Relaxed structures from a DFT study of a Ge vacancy near the interface of Al2O3 on Ge(001)

They can include metastable forms and reference structures, such as a clean host or a free molecule. Learned potentials proposed many of the starting structures, and made any amorphous part.

A periodic cell (Al52Ge95H4O90, charge +1, net moment 1 μB), relaxed in HSE06:
241
Lattice="11.3521 0 0 0 11.3521 0 0.9681 0.4424 29.8057" pbc="T T T"
O 8.534 8.727 0.091
Ge 2.065 1.945 0.533
Ge 4.391 4.217 0.485
Ge 5.015 10.535 0.452
Ge 7.471 1.404 0.683
Ge 10.608 4.852 0.755
Ge 1.082 6.524 0.818
Ge 7.473 7.431 0.817
Ge 9.882 9.691 0.866
Ge 3.352 0.294 1.904
Ge 5.972 2.915 1.923
Ge 0.321 3.018 1.949
Ge 3.085 5.715 1.974
Ge 5.849 8.769 1.998
Ge 8.852 5.838 2.103
Ge 0.241 8.457 2.078
Ge 8.785 0.051 2.188
Ge 1.765 10.094 3.226
Ge 4.485 7.227 3.349
Ge 10.301 1.529 3.398
Ge 7.347 4.387 3.371
Ge 4.64 1.571 3.511
Ge 1.778 4.279 3.494
Ge 10.19 7.211 3.631
Ge 7.352 9.983 3.552
Ge 0.375 0.099 4.79
Ge 8.815 2.954 4.782
Ge 5.952 5.824 4.799
Ge 3.092 8.654 4.772
Ge 5.988 0.103 4.921
Ge 3.173 2.9 4.943
Ge 0.331 5.731 4.875
Ge 8.774 8.623 4.999
Ge 1.746 1.452 6.328
Ge 7.434 1.539 6.272
Ge 10.24 4.337 6.252
Ge 4.577 4.399 6.272
Ge 1.716 7.216 6.253
Ge 7.351 7.169 6.343
Ge 4.526 10.014 6.258
Ge 10.27 10.078 6.27
Ge 8.847 0.127 7.698
Ge 0.293 2.924 7.671
Ge 5.997 2.957 7.674
Ge 8.851 5.75 7.697
Ge 3.148 5.807 7.684
Ge 0.295 8.613 7.693
Ge 5.915 8.621 7.721
Ge 3.153 11.359 7.763
Ge 4.58 1.503 9.095
Ge 10.255 1.539 9.115
Ge 7.442 4.34 9.09
Ge 1.724 4.367 9.088
Ge 7.391 10.039 9.09
Ge 4.499 7.209 9.171
Ge 10.267 7.192 9.152
Ge 1.715 9.917 9.198
Ge 6.037 5.799 10.443
Ge 3.13 2.91 10.49
Ge 8.826 2.936 10.541
Ge 8.795 8.619 10.525
Ge 0.358 11.49 10.489
Ge 5.994 11.459 10.543
Ge 0.409 5.808 10.606
Ge 2.987 8.394 10.774
Ge 4.583 4.4 11.771
Ge 10.241 10.12 11.825
Ge 10.286 4.341 11.931
Ge 4.479 10.015 11.874
Ge 1.723 1.516 11.989
Ge 7.422 1.535 11.988
Ge 7.357 7.204 11.956
Ge 3.115 5.947 12.985
Ge 5.926 3.061 13.339
Ge 8.865 5.788 13.3
Ge 5.89 8.674 13.311
Ge 11.606 2.888 13.426
Ge 11.598 8.854 13.363
Ge 3.145 11.42 13.389
Ge 9.006 11.536 13.45
Ge 1.841 4.436 14.5
Ge 7.369 10.13 14.573
Ge 4.627 1.505 14.72
Ge 4.42 7.207 14.671
Ge 10.206 7.334 14.655
Ge 7.471 4.358 14.751
Ge 1.601 10.164 14.887
Ge 10.143 1.71 15.103
Ge 11.791 5.917 15.793
Ge 6.436 0.504 15.974
Ge 6.241 6.085 15.966
Ge 8.535 8.613 16.023
Ge 3.105 2.877 16.072
Ge 2.764 8.37 16.132
Ge 7.838 2.534 16.415
Ge 0.553 0.53 16.595
O 7.434 7.28 16.621
O 1.502 7.077 16.805
H 11.078 5.18 16.941
O 1.75 2.009 17.05
O 6.341 3.158 17.37
O 3.606 9.122 17.422
O 9.09 9.513 17.373
H 5.96 11.518 17.375
O 3.577 3.614 17.61
O 5.776 5.877 17.693
O 8.674 2.355 18.044
O 11.735 11.043 18.078
O 6.467 9.168 18.195
Al 5.226 4.265 18.395
Al 1.819 3.199 18.565
Al 0.978 6.776 18.578
Al 6.583 7.371 18.55
Al 4.769 9.186 18.677
O 1.679 5.113 18.792
Al 7.024 2.418 18.996
O 11.386 3.086 18.969
Al 8.345 9.378 18.986
O 1.252 8.353 19.145
O 5.784 1.252 19.186
O 10.74 6.221 19.312
O 8.135 7.583 19.368
Al 11.689 9.801 19.377
Al 9.848 2.243 19.545
O 5.047 7.69 19.566
O 6.566 3.961 19.711
O 4.345 4.803 19.821
O 10.057 9.173 19.818
O 4.438 10.4 19.913
Al 11.176 4.598 20.029
O 7.704 10.662 20.041
O 2.478 3.032 20.207
Al 6.015 11.284 20.21
O 8.097 1.905 20.345
Al 2.69 4.947 20.328
Al 9.778 7.446 20.322
O 10.252 0.711 20.545
O 9.75 3.751 20.681
O 1.346 10.703 20.689
Al 5.602 4.437 21.134
O 2.935 6.596 21.074
Al 3.086 10.484 21.086
O 1.046 4.98 21.264
Al 4.516 7.51 21.262
Al 8.531 11.668 21.35
Al 11.607 0.449 21.65
Al 8.4 3.123 21.621
O 5.639 6.135 21.686
O 11.147 7.378 21.705
O 8.76 6.984 21.806
Al 2.712 2.402 21.86
Al 1.378 6.621 21.922
O 3.442 0.663 21.999
O 4.546 3.309 22.05
O 3.505 9.001 22
O 6.252 11.524 21.978
O 6.229 8.511 22.105
O 0.959 1.901 22.311
O 7.241 4.217 22.323
Al 7.059 6.979 22.281
O 8.807 1.67 22.569
O 8.485 10.338 22.669
Al 10.023 7.1 23.049
Al 4.896 0.6 23.051
Al 6.748 9.863 23.109
O 11.264 10.889 23.148
O 2.565 3.25 23.488
O 1.688 6.703 23.581
Al 4.286 3.456 23.802
Al 3.846 9.066 23.759
O 7.382 6.435 23.945
O 5.102 10.378 23.855
Al 0.889 2.69 24.044
Al 9.751 10.244 23.958
Al 7.096 4.582 24.091
O 10.368 5.782 24.223
O 9.994 8.454 24.167
O 4.817 1.825 24.302
Al 8.86 1.83 24.287
O 10.288 2.89 24.415
O 4.419 7.594 24.387
O 7.364 2.758 24.546
O 5.29 4.769 24.517
O 2.58 10.013 24.64
Al 1.037 10.905 24.557
Al 12.111 5.921 24.723
O 7.118 9.108 24.831
O 1.308 1.228 25.041
O 9.021 11.556 24.981
O 0.86 4.235 25.177
Al 9.924 4.39 25.384
Al 4.883 6.335 25.438
Al 7.623 7.458 25.369
O 11.21 10.058 25.577
O 8.145 4.7 25.657
Al 10.705 8.25 25.929
Al 5.164 1.459 26.046
O 12.009 6.978 26.138
O 6.569 11.72 26.167
Al 7.297 3.223 26.303
Al 6.404 9.966 26.265
O 9.03 7.629 26.396
Al 3.231 10.14 26.366
O 3.706 0.577 26.456
O 6.325 6.872 26.47
Al 2.104 1.434 26.742
O 2.744 3.091 26.672
O 3.753 5.869 26.722
Al 8.387 11.659 26.712
O 5.662 2.959 26.808
O 8.513 2.13 26.872
Al 0.893 3.83 26.953
O 10.435 4.044 27.041
O 2.743 8.504 26.978
O 4.863 9.6 26.955
O 1.679 10.969 27.221
Al 2.13 6.831 27.273
O 7.899 9.951 27.315
Al 11.249 10.561 27.427
O 11.919 2.156 27.476
Al 3.43 4.349 27.622
O 10.688 8.9 27.644
O 9.967 11.728 27.571
Al 10.125 2.26 27.751
O 1.751 5.085 27.867
Al 8.962 8.652 27.924
Al 6.379 6.817 28.279
Al 3.869 8.61 28.438
O 6.236 5.191 28.898
O 7.991 7.456 28.9
H 5.549 10.474 28.908
O 2.575 1.354 29.02
O 2.543 7.31 28.984
Al 2.12 11.032 28.987
O 5.237 7.786 29.068
H 10.989 4.99 29.196
O 11.76 10.768 29.298
O 9.575 2.574 29.414
O 3.946 3.761 29.38
O 3.282 9.918 29.457
O 7.301 0.719 29.715

A periodic cell (Al52Ge95H4O90, charge +2), relaxed in HSE06:
241
Lattice="11.3521 0 0 0 11.3521 0 0.9681 0.4424 29.8057" pbc="T T T"
O 8.534 8.725 0.096
Ge 5.009 10.532 0.434
Ge 2.066 1.942 0.523
Ge 4.392 4.21 0.478
Ge 7.471 1.397 0.676
Ge 10.603 4.845 0.733
Ge 1.079 6.516 0.811
Ge 7.471 7.427 0.809
Ge 9.882 9.688 0.861
Ge 3.351 0.29 1.891
Ge 5.97 2.906 1.913
Ge 0.317 3.012 1.93
Ge 3.084 5.705 1.965
Ge 5.841 8.763 1.981
Ge 8.851 5.833 2.089
Ge 0.24 8.452 2.069
Ge 8.778 0.041 2.183
Ge 1.766 10.089 3.21
Ge 4.479 7.222 3.333
Ge 10.297 1.525 3.38
Ge 7.348 4.38 3.354
Ge 4.64 1.561 3.501
Ge 1.775 4.267 3.479
Ge 7.342 9.973 3.54
Ge 10.186 7.204 3.617
Ge 0.368 0.095 4.769
Ge 8.808 2.944 4.764
Ge 5.948 5.816 4.779
Ge 3.094 8.655 4.756
Ge 5.986 0.096 4.912
Ge 3.17 2.888 4.929
Ge 0.331 5.724 4.854
Ge 8.77 8.617 4.985
Ge 10.241 4.328 6.224
Ge 1.716 7.21 6.224
Ge 1.752 1.427 6.314
Ge 7.431 1.53 6.259
Ge 4.58 4.386 6.25
Ge 7.341 7.165 6.322
Ge 4.527 10.006 6.251
Ge 10.265 10.078 6.251
Ge 0.273 2.891 7.637
Ge 3.163 5.818 7.648
Ge 8.838 0.119 7.687
Ge 5.993 2.944 7.66
Ge 8.832 5.719 7.663
Ge 0.313 8.625 7.657
Ge 5.915 8.618 7.716
Ge 3.155 11.341 7.764
Ge 1.773 4.322 9.022
Ge 4.575 1.499 9.089
Ge 10.257 1.518 9.11
Ge 7.439 4.324 9.081
Ge 10.207 7.257 9.08
Ge 7.381 10.04 9.088
Ge 4.518 7.184 9.159
Ge 1.72 9.892 9.209
Ge 11.513 5.601 10.324
Ge 6.049 5.784 10.44
Ge 3.14 2.905 10.505
Ge 8.81 2.904 10.524
Ge 8.779 8.637 10.541
Ge 5.971 11.446 10.54
Ge 0.359 11.472 10.488
Ge 3.011 8.354 10.766
Ge 4.594 4.405 11.783
Ge 10.252 10.112 11.843
Ge 4.471 9.994 11.901
Ge 1.73 1.5 11.979
Ge 7.407 1.515 11.997
Ge 10.25 4.311 11.971
Ge 7.354 7.2 11.957
Ge 3.168 5.985 12.998
Ge 5.93 3.054 13.346
Ge 8.864 5.807 13.318
Ge 5.904 8.673 13.327
Ge 11.642 2.889 13.426
Ge 11.622 8.828 13.353
Ge 3.14 11.413 13.403
Ge 9.009 11.54 13.449
Ge 1.861 4.463 14.488
Ge 7.383 10.135 14.584
Ge 4.63 1.502 14.728
Ge 4.443 7.222 14.707
Ge 10.218 7.344 14.669
Ge 7.477 4.355 14.755
Ge 1.581 10.157 14.886
Ge 10.155 1.719 15.094
Ge 11.797 5.916 15.799
Ge 6.432 0.493 15.991
Ge 6.26 6.087 15.982
Ge 8.545 8.614 16.033
Ge 3.113 2.888 16.077
Ge 2.755 8.375 16.148
Ge 7.809 2.538 16.435
Ge 0.556 0.55 16.608
O 7.459 7.275 16.618
O 1.503 7.074 16.81
H 11.091 5.153 16.933
O 1.746 2.03 17.045
O 6.328 3.164 17.369
O 3.6 9.141 17.424
O 9.091 9.527 17.376
H 5.96 11.549 17.406
O 3.579 3.628 17.608
O 5.789 5.883 17.703
O 8.666 2.359 18.044
O 11.739 11.055 18.081
O 6.459 9.163 18.186
Al 5.222 4.275 18.406
Al 1.811 3.213 18.574
Al 0.98 6.781 18.593
Al 6.578 7.379 18.576
Al 4.764 9.191 18.682
O 1.681 5.118 18.793
Al 7.019 2.418 19.009
O 11.379 3.093 18.971
Al 8.354 9.383 18.995
O 1.256 8.365 19.136
O 5.791 1.237 19.167
O 10.74 6.226 19.316
O 8.136 7.592 19.373
Al 11.692 9.809 19.386
Al 9.845 2.245 19.556
O 5.04 7.696 19.573
O 6.555 3.959 19.713
O 4.341 4.813 19.827
O 10.061 9.176 19.819
O 4.436 10.404 19.915
Al 11.168 4.603 20.04
O 7.702 10.662 20.043
O 2.476 3.037 20.209
Al 6.014 11.282 20.215
Al 2.688 4.952 20.337
Al 9.78 7.45 20.332
O 8.094 1.909 20.35
O 10.248 0.713 20.547
O 9.744 3.754 20.687
O 1.344 10.709 20.692
Al 5.6 4.441 21.143
O 2.93 6.603 21.078
Al 3.084 10.49 21.091
O 1.043 4.985 21.267
Al 4.511 7.516 21.272
Al 8.521 11.668 21.361
Al 8.398 3.124 21.632
Al 11.602 0.453 21.655
O 5.639 6.141 21.688
O 11.146 7.381 21.71
O 8.758 6.987 21.809
Al 2.708 2.404 21.864
Al 1.376 6.624 21.931
O 3.442 0.668 22.001
O 3.503 9.005 22.002
O 6.255 11.537 21.976
O 4.541 3.313 22.052
O 6.227 8.516 22.107
O 0.955 1.906 22.312
O 7.234 4.217 22.327
Al 7.057 6.984 22.287
O 8.806 1.671 22.575
O 8.482 10.339 22.676
Al 4.898 0.608 23.052
Al 10.02 7.101 23.055
Al 6.748 9.863 23.118
O 11.26 10.891 23.15
O 2.56 3.254 23.49
O 1.688 6.703 23.589
Al 4.281 3.46 23.806
Al 3.846 9.072 23.76
O 7.38 6.436 23.948
O 5.103 10.385 23.855
Al 0.885 2.692 24.047
Al 9.75 10.246 23.966
Al 7.093 4.583 24.096
O 10.367 5.783 24.229
O 9.992 8.455 24.172
O 4.816 1.831 24.305
Al 8.858 1.831 24.292
O 10.284 2.893 24.421
O 4.42 7.599 24.386
O 5.287 4.772 24.518
O 7.363 2.76 24.554
O 2.578 10.013 24.642
Al 1.036 10.906 24.556
Al 12.11 5.92 24.729
O 7.115 9.11 24.837
O 1.305 1.228 25.041
O 9.017 11.559 24.988
O 0.857 4.235 25.183
Al 9.921 4.392 25.391
Al 4.882 6.338 25.435
Al 7.622 7.459 25.371
O 11.207 10.059 25.578
O 8.142 4.703 25.664
Al 10.706 8.249 25.931
Al 5.16 1.463 26.048
O 12.009 6.977 26.145
O 6.565 11.724 26.174
Al 7.293 3.226 26.311
Al 6.402 9.97 26.27
O 9.029 7.629 26.398
Al 3.23 10.139 26.366
O 3.705 0.575 26.456
O 6.322 6.876 26.472
Al 2.102 1.432 26.738
O 2.744 3.088 26.667
O 3.754 5.87 26.721
Al 8.383 11.664 26.718
O 5.652 2.967 26.813
O 8.505 2.134 26.889
Al 0.896 3.829 26.956
O 10.436 4.043 27.049
O 2.746 8.504 26.982
O 4.863 9.603 26.968
O 1.677 10.966 27.222
Al 2.134 6.829 27.272
O 7.896 9.954 27.321
Al 11.246 10.564 27.423
O 11.921 2.155 27.481
Al 3.439 4.343 27.611
O 10.685 8.903 27.646
O 9.965 11.731 27.576
Al 10.126 2.261 27.753
O 1.759 5.08 27.874
Al 8.96 8.653 27.918
Al 6.376 6.818 28.278
Al 3.874 8.614 28.438
O 6.241 5.19 28.9
O 7.99 7.456 28.898
H 5.544 10.475 28.888
O 2.58 1.348 29.017
O 2.545 7.31 28.986
Al 2.121 11.027 28.983
O 5.237 7.784 29.079
H 10.975 4.983 29.178
O 11.76 10.77 29.301
O 9.586 2.573 29.424
O 3.95 3.754 29.38
O 3.282 9.915 29.469
O 7.298 0.715 29.71

A periodic cell (Al104Ge191H8O180, charge +1, net moment 1 μB), relaxed in HSE06:
483
Lattice="11.3521 11.3521 0 -11.3521 11.3521 0 0.9681 0.4424 29.8057" pbc="T T T"
O -2.813 8.729 0.082
O 8.536 8.729 0.081
Ge -6.336 10.54 0.437
Ge 5.014 10.541 0.433
Ge -9.288 13.299 0.522
Ge 2.064 13.297 0.524
Ge -6.962 15.578 0.476
Ge 4.389 15.574 0.482
Ge -0.75 4.862 0.739
Ge -3.881 12.766 0.676
Ge 7.47 12.762 0.675
Ge -0.751 16.208 0.747
Ge 1.08 6.541 0.805
Ge -3.877 7.436 0.816
Ge 1.079 17.886 0.814
Ge -3.88 18.788 0.813
Ge -1.468 9.696 0.86
Ge -1.471 21.046 0.861
Ge 0.313 3.03 1.934
Ge -8.009 11.636 1.895
Ge 3.344 11.633 1.897
Ge -5.377 14.281 1.916
Ge 5.973 14.274 1.922
Ge 0.316 14.376 1.942
Ge 3.08 5.739 1.955
Ge -5.504 8.781 1.989
Ge 5.843 8.783 1.985
Ge 3.082 17.08 1.97
Ge -2.5 5.837 2.098
Ge 0.253 8.47 2.071
Ge -2.503 17.191 2.098
Ge 0.248 19.82 2.077
Ge -2.564 11.413 2.176
Ge 8.781 11.41 2.18
Ge -9.592 10.107 3.225
Ge 1.764 10.103 3.23
Ge -6.876 7.245 3.337
Ge 4.476 7.245 3.334
Ge -1.059 1.541 3.385
Ge -4.013 4.396 3.365
Ge -1.053 12.888 3.392
Ge -4.01 15.749 3.365
Ge 1.77 4.308 3.469
Ge -4.001 10.002 3.538
Ge 7.339 9.999 3.541
Ge -6.718 12.934 3.487
Ge 4.629 12.928 3.497
Ge 1.77 15.644 3.487
Ge -1.16 7.223 3.615
Ge -1.17 18.575 3.62
Ge -2.549 2.963 4.778
Ge -5.41 5.837 4.787
Ge -8.262 8.673 4.77
Ge 3.088 8.663 4.776
Ge -10.987 11.472 4.785
Ge 0.373 11.464 4.794
Ge -2.54 14.318 4.776
Ge -5.409 17.194 4.784
Ge 0.32 5.742 4.873
Ge -5.363 11.48 4.905
Ge 5.979 11.474 4.92
Ge -8.182 14.289 4.904
Ge 3.167 14.262 4.936
Ge 0.323 17.098 4.872
Ge -2.571 8.64 4.975
Ge -2.589 19.995 4.984
Ge 1.709 7.222 6.25
Ge -6.825 10.05 6.237
Ge -1.121 15.702 6.246
Ge 1.705 18.59 6.241
Ge -1.131 4.349 6.251
Ge -4 7.193 6.305
Ge 4.521 10.029 6.259
Ge -1.084 10.087 6.264
Ge 1.743 12.818 6.333
Ge -9.609 12.864 6.282
Ge -3.919 12.906 6.264
Ge 7.422 12.905 6.274
Ge -6.776 15.761 6.254
Ge 4.565 15.761 6.263
Ge -4.012 18.536 6.322
Ge -1.097 21.446 6.258
Ge 0.28 2.941 7.67
Ge -2.545 5.759 7.68
Ge 3.146 5.805 7.672
Ge -5.417 8.646 7.679
Ge 0.282 8.615 7.691
Ge 5.925 8.645 7.717
Ge -8.2 11.449 7.696
Ge -2.502 11.495 7.692
Ge 8.839 11.498 7.699
Ge -5.354 14.33 7.669
Ge 0.297 14.299 7.675
Ge 5.978 14.32 7.679
Ge -2.519 17.127 7.676
Ge 3.139 17.177 7.668
Ge 0.286 19.995 7.676
Ge 3.15 11.368 7.777
Ge -1.111 1.558 9.127
Ge 1.707 4.388 9.084
Ge -1.122 7.186 9.119
Ge 4.524 7.197 9.143
Ge -3.964 10.065 9.078
Ge 7.39 10.059 9.104
Ge -6.776 12.897 9.092
Ge -1.093 12.898 9.114
Ge 4.565 12.871 9.116
Ge -3.903 15.701 9.087
Ge 1.717 15.742 9.086
Ge 7.404 15.715 9.105
Ge -1.131 18.571 9.111
Ge 4.534 18.59 9.1
Ge 1.708 21.406 9.085
Ge 1.714 9.898 9.209
Ge -5.308 17.152 10.447
Ge 3.114 2.939 10.501
Ge -2.578 8.618 10.509
Ge 8.8 8.642 10.541
Ge -5.348 11.496 10.534
Ge 0.359 11.485 10.492
Ge -2.512 14.3 10.544
Ge 3.108 14.285 10.512
Ge 8.805 14.311 10.537
Ge 0.317 17.167 10.537
Ge 5.986 17.17 10.465
Ge 3.095 19.989 10.505
Ge 0.333 22.849 10.502
Ge 0.38 5.849 10.569
Ge 5.996 11.479 10.556
Ge 3.037 8.37 10.743
Ge 4.573 4.426 11.789
Ge -1.138 10.123 11.814
Ge 4.57 15.739 11.827
Ge -1.067 4.366 11.929
Ge 4.482 10.006 11.898
Ge -6.847 10.08 11.871
Ge 10.24 10.12 11.882
Ge -1.073 15.701 11.943
Ge 1.697 1.541 11.992
Ge -4.007 7.21 11.955
Ge 7.359 7.216 11.96
Ge -3.926 12.91 11.992
Ge 1.714 12.865 12.002
Ge 7.435 12.897 12.03
Ge 1.701 18.621 11.986
Ge 3.132 6.018 12.978
Ge -2.516 5.78 13.309
Ge -5.495 8.662 13.3
Ge 5.902 8.68 13.339
Ge -5.422 14.425 13.325
Ge 5.942 14.395 13.322
Ge -2.489 17.144 13.316
Ge 3.188 17.126 13.262
Ge -8.22 11.438 13.388
Ge 3.15 11.422 13.403
Ge 8.984 11.533 13.422
Ge 0.241 14.232 13.443
Ge 0.275 20.133 13.362
Ge 0.233 2.915 13.45
Ge 0.132 8.934 13.468
Ge -2.38 11.516 13.458
Ge 1.847 4.465 14.478
Ge -4.028 10.118 14.585
Ge 7.387 10.122 14.603
Ge 4.451 7.198 14.697
Ge -1.187 7.32 14.685
Ge 4.653 12.846 14.735
Ge -6.724 12.874 14.705
Ge 1.814 15.672 14.655
Ge -1.156 18.675 14.695
Ge -3.868 15.696 14.763
Ge 7.469 15.687 14.78
Ge 4.476 18.56 14.765
Ge 1.626 10.17 14.927
Ge 1.647 21.518 14.925
Ge -1.221 13.034 15.119
Ge 10.14 13.031 15.14
Ge 0.441 5.921 15.793
Ge 0.423 17.25 15.837
Ge -5.082 6.064 16.002
Ge 6.26 6.07 15.978
Ge 8.556 8.594 16.038
Ge -4.938 11.861 15.982
Ge 6.461 11.854 15.987
Ge 3.1 2.885 16.059
Ge 2.783 8.355 16.142
Ge -2.846 8.619 16.051
Ge 3.117 14.155 16.124
Ge 2.779 19.718 16.163
Ge 7.918 13.846 16.398
Ge -3.487 13.859 16.417
Ge 0.576 0.48 16.556
Ge 0.556 11.858 16.617
O -3.886 7.254 16.676
O 7.436 7.274 16.652
O 1.496 7.08 16.814
O 1.511 18.416 16.823
H -0.268 5.173 16.939
O 1.752 2.003 17.028
H -0.3 16.567 17.014
O 1.774 13.285 17.116
O 3.597 9.121 17.443
O -2.259 9.514 17.39
O 9.103 9.503 17.388
H -5.45 11.487 17.359
H 5.953 11.494 17.369
O -4.986 14.5 17.376
O 6.385 14.502 17.38
O -7.751 9.12 17.465
O 3.587 3.598 17.608
O 5.783 5.862 17.702
O 3.594 14.912 17.654
O 5.796 17.204 17.727
O 0.364 11.012 18.094
O -2.66 13.691 18.056
O 8.706 13.683 18.059
O 0.377 22.394 18.073
O -4.872 9.155 18.205
O 6.475 9.168 18.206
Al -6.112 15.601 18.393
Al 5.254 15.583 18.411
Al 6.598 7.367 18.543
Al 1.83 3.178 18.555
Al 0.984 6.764 18.582
Al -4.752 7.354 18.563
Al 1.84 14.522 18.589
Al 0.99 18.117 18.59
Al -6.565 9.177 18.695
Al 4.778 9.182 18.683
O 1.688 5.102 18.79
O 1.691 16.45 18.809
O 0.051 3.073 18.975
Al -2.996 9.37 19.004
Al 8.356 9.373 18.994
Al -4.312 13.765 19
Al 7.048 13.755 18.986
O 0.052 14.424 18.984
O 1.26 8.333 19.173
O -5.558 12.606 19.199
O 5.794 12.604 19.2
O 1.255 19.697 19.157
O -0.605 6.208 19.318
O -0.6 17.563 19.33
O -3.208 7.578 19.393
Al 0.345 9.783 19.393
O -3.209 18.931 19.378
Al 0.344 21.154 19.366
Al 9.866 13.577 19.542
O -6.288 7.681 19.582
O 5.055 7.682 19.566
Al -1.491 13.585 19.551
O -4.769 15.307 19.717
O 6.59 15.29 19.736
O 4.357 4.788 19.821
O -1.287 9.161 19.837
O 4.364 16.138 19.834
O -1.284 20.522 19.829
O -6.894 10.394 19.927
O 4.449 10.395 19.921
Al -0.164 4.582 20.028
Al -0.157 15.939 20.039
O -3.638 10.657 20.052
O 7.714 10.653 20.052
O 2.49 3.018 20.203
Al -5.324 11.285 20.219
Al 6.027 11.28 20.215
O 2.49 14.374 20.233
Al 2.701 4.933 20.322
Al -1.565 7.432 20.331
O 8.11 13.238 20.348
Al 2.708 16.287 20.339
Al -1.562 18.795 20.327
O -3.244 13.25 20.354
O -1.09 12.057 20.556
O 10.267 12.052 20.552
O -1.592 3.739 20.679
O 1.357 10.695 20.698
O -1.588 15.096 20.688
O 1.361 22.051 20.687
O 2.947 6.58 21.076
Al -8.255 10.477 21.087
Al 3.097 10.477 21.091
Al -5.738 15.783 21.132
Al 5.617 15.776 21.145
O 2.948 17.938 21.082
O 1.058 4.966 21.264
Al 4.523 7.499 21.258
O 1.06 16.324 21.279
Al 4.526 18.851 21.271
Al -2.81 11.665 21.358
Al 8.549 11.663 21.35
Al -2.941 14.471 21.623
Al 8.403 14.468 21.609
O 5.65 6.128 21.688
O -0.194 7.365 21.713
Al 0.267 11.795 21.655
Al 11.623 11.791 21.65
O 5.649 17.477 21.701
O -0.191 18.727 21.715
O -2.581 6.972 21.817
O -2.58 18.332 21.811
Al 2.723 2.394 21.858
Al 1.39 6.607 21.921
Al 2.725 13.744 21.878
Al 1.39 17.967 21.928
O -7.837 8.993 22.005
O 3.514 8.99 22.002
O -5.087 11.52 21.988
O 6.258 11.512 21.988
O -7.9 12.008 22.004
O 3.449 12.005 22.012
O -5.11 8.505 22.114
O 6.241 8.507 22.107
O 4.562 14.649 22.066
O -6.791 14.652 22.051
O 0.972 1.893 22.314
Al -4.282 6.972 22.287
Al 7.069 6.976 22.278
O 0.97 13.246 22.324
O -4.097 15.567 22.327
O 7.256 15.564 22.333
O -2.535 13.02 22.577
O 8.814 13.021 22.571
O -2.855 10.334 22.677
O 8.499 10.335 22.673
Al -1.318 7.092 23.055
Al -4.593 9.861 23.112
Al 6.759 9.864 23.105
Al -6.447 11.947 23.055
Al 4.905 11.945 23.059
Al -1.319 18.45 23.052
O -0.079 10.885 23.153
O 11.276 10.884 23.151
O 2.576 3.246 23.486
O 2.577 14.596 23.501
O 1.7 6.691 23.581
O 1.704 18.051 23.587
Al -7.497 9.062 23.762
Al 3.855 9.06 23.759
Al -7.055 14.803 23.801
Al 4.298 14.801 23.814
O -6.241 10.374 23.861
O 5.111 10.371 23.864
O -3.962 17.784 23.945
Al 0.901 2.685 24.044
O -3.962 6.43 23.953
Al -1.59 10.241 23.965
Al 9.762 10.243 23.961
Al 0.898 14.039 24.05
Al -4.247 15.932 24.09
Al 7.107 15.929 24.096
O -0.975 5.776 24.23
O -1.349 8.448 24.171
O -0.974 17.132 24.227
O -1.349 19.803 24.171
O -6.527 13.173 24.306
Al -2.485 13.18 24.293
O 4.827 13.169 24.311
Al 8.868 13.18 24.285
O -1.055 2.886 24.42
O 4.426 7.588 24.386
O -1.057 14.24 24.422
O 4.429 18.942 24.39
O -3.982 14.109 24.549
O -6.053 16.117 24.518
O 5.3 16.116 24.526
O -8.763 10.011 24.64
O 2.588 10.012 24.636
Al 1.046 10.905 24.559
O 7.371 14.106 24.553
Al 1.048 22.257 24.558
Al 0.769 5.914 24.723
Al 0.769 17.271 24.725
O -4.223 9.106 24.835
O 7.131 9.107 24.829
O 1.319 1.226 25.045
O -2.324 11.554 24.985
O 9.03 11.556 24.983
O 1.315 12.578 25.049
O 0.872 4.229 25.177
O 0.867 15.586 25.18
Al -1.421 4.385 25.385
Al 4.893 6.331 25.434
Al -3.72 7.456 25.372
Al 7.633 7.457 25.366
Al -1.42 15.742 25.385
Al 4.893 17.684 25.439
O -0.138 10.057 25.577
O -0.135 21.409 25.578
O -3.199 4.696 25.663
O -3.199 16.051 25.658
Al -0.639 8.247 25.931
Al -0.639 19.6 25.93
Al -6.18 12.809 26.048
O 0.665 6.976 26.135
Al 5.173 12.807 26.053
O 0.664 18.329 26.139
O -4.775 11.718 26.17
O 6.579 11.718 26.169
Al -4.94 9.964 26.267
Al 6.414 9.964 26.261
Al -4.049 14.575 26.304
Al 7.304 14.572 26.308
O -2.313 7.626 26.401
Al -8.112 10.139 26.365
Al 3.24 10.141 26.36
O -2.314 18.978 26.398
O -5.02 6.873 26.472
O 6.333 6.873 26.465
O -7.637 11.926 26.459
O 3.714 11.927 26.462
O 2.753 3.089 26.671
O 3.762 5.868 26.717
Al -2.958 11.658 26.714
Al 8.395 11.658 26.713
O 2.751 14.443 26.672
O 3.761 17.221 26.722
Al -9.238 12.785 26.75
Al 2.113 12.786 26.751
O -5.683 14.309 26.811
O 5.669 14.308 26.814
O -2.832 13.481 26.868
O 8.519 13.48 26.878
Al 0.903 3.828 26.952
O -0.907 4.043 27.042
O 2.754 8.503 26.965
O -6.48 9.597 26.954
O 4.873 9.599 26.95
Al 0.901 15.182 26.955
O -0.91 15.398 27.042
O 2.751 19.855 26.975
O -9.666 10.965 27.22
O 1.684 10.966 27.217
Al 2.14 6.831 27.265
O -3.444 9.95 27.317
O 7.908 9.949 27.313
Al 2.138 18.183 27.271
Al -0.097 10.561 27.425
Al -0.096 21.913 27.425
O 0.574 2.155 27.476
O 0.572 13.509 27.477
Al 3.439 4.348 27.619
O -0.654 8.898 27.643
O -1.378 11.729 27.573
O 9.975 11.728 27.573
Al 3.438 15.701 27.622
O -0.656 20.25 27.643
Al -1.222 13.614 27.748
Al 10.132 13.612 27.751
O 1.761 5.085 27.863
Al -2.381 8.652 27.928
Al 8.97 8.651 27.925
O 1.759 16.437 27.867
Al -4.968 6.819 28.279
Al 6.384 6.819 28.272
Al 3.878 8.612 28.427
Al 3.876 19.963 28.434
O -3.357 7.457 28.898
H -5.798 10.487 28.888
H 5.55 10.492 28.884
O -5.122 16.543 28.883
O 6.232 16.543 28.892
O -3.358 18.808 28.896
O 2.546 7.317 28.971
Al -9.226 11.032 28.985
Al 2.127 11.031 28.982
O -8.773 12.707 29.004
O 2.578 12.707 29.005
O 2.548 18.665 28.981
O -6.109 7.789 29.068
O 5.244 7.789 29.062
H -0.369 5.011 29.177
H -0.366 16.352 29.185
O 0.414 10.769 29.293
O 0.413 22.121 29.295
O 3.95 3.76 29.371
O 3.293 9.92 29.446
O -1.779 13.935 29.404
O 9.577 13.933 29.409
O 3.95 15.111 29.374
O -8.061 9.92 29.451
O -4.057 12.085 29.705
O 7.293 12.086 29.7
